Calculated properties

According to LAK on r2SCAN geometries, an In atom (neighbours O at 2.05, 2.05, 2.11, 2.17 and 2.38 Å; nearest metal In at 3.16 Å; 3.01 Å from the defect) at an O vacancy (charge +1; the missing O was bonded to 3 In; nearest metals In at 2.2 Å, In at 2.3 Å, In at 3.0 Å, Zn at 3.2 Å and In at 3.7 Å) in low-density non-crystalline InGaZnO₄ (mass density 4.75 g/cm³) (remark: not checked against measurements; a learned potential made the glass; the isotropic part lacks core polarization; this form is never the stable one in HSE06) has a ¹¹⁵In isotropic hyperfine coupling constant of 201 MHz, a principal ¹¹⁵In hyperfine coupling constant of least magnitude of 201 MHz, a second-strongest principal hyperfine coupling to the indium-115 nucleus of 201 MHz and a largest-magnitude principal value of the ¹¹⁵In hyperfine tensor of 203 MHz.